{"formula": "clean monoclinic HfO2(001) slab", "case": "surface Hf atom (bonded to 4 O and H; 0.9 Å below the adsorbate-free surface's top heavy atom) beside intact adsorbed B2H6, 0.95 nm⁻² coverage", "xc": "HSE06 ΔSCF on r²SCAN+rVV10 geometries", "remark": "its lab check passed, but had no case like this; the surface is metastable, as it has a lower form; at best metastable, as a reacted form is lower; a bond of the surface opens; less sure for a transition metal in a compound", "XPS chemical shift of Hf 4f7/2 from the substrate component [eV]": 0.37}